Calculated properties

the Ir(Me-amd)(CO)₂/purge/SiH₃CH₃/purge thermal ALD process for IrSi on IrSi(011) (Si termination, axes b < a < c) (doses: 10 Pa for 2 s then 100 Pa for 10 s, with 5 s purges, Me-amd: N,N'-dimethylacetamidinate) was studied in a mean-field microkinetic model on r2SCAN+rVV10//rev-vdW-DF2 (worse than guessing on published processes) (remark: this model missed its lab check; growth from the precursor alone may be false; the precursor already loosens a ligand as it lands; the model has no sink for the precursor's carbon, so any that stays limits growth; no growth of IrSi; that may be false, as this functional puts deposition too far uphill), where its net Ir growth per cycle (100 °C) equals 0.00 atoms/nm² and its net Si growth per cycle (100 °C) equals 0.00 atoms/nm².

Within a mean-field microkinetic model on rev-vdW-DF2 (worse than guessing on published processes), thermal ALD of Ir on Ir(111) using Ir(CH₂CHCH₂)(CO)₃ and O₃ (doses: 10 Pa for 2 s then 100 Pa for 10 s, with 5 s purges) (remark: this model missed its lab check; the model has no sink for the precursor's carbon, so any that stays limits growth; saturation is unsure, as dense layers rebuild the surface; unlimited, CVD-like growth from an endless supply of gas, with solid C favoured) is found to have a net Ir growth per cycle (300 °C) of 21 atoms/nm² and a net Ir growth per cycle (400 °C) of 1300 atoms/nm².

thermal ALD of IrAl on Al/Ir-terminated IrAl(110) from Ir(acac)3, then Al(N(CH3)2)3, then H2 (doses: 10 Pa for 2 s then 100 Pa for 10 s then 100 Pa for 10 s, with 5 s purges, acac: acetylacetonate) was studied in a mean-field microkinetic model on r2SCAN+rVV10//rev-vdW-DF2 (worse than guessing on published processes) (remark: this model missed its lab check; the model has no sink for the precursor's carbon, so any that stays limits growth; the cycles deposit an excess of the co-reactant's metal), where its net Ir growth per cycle (400 °C) equals 0.041 atoms/nm².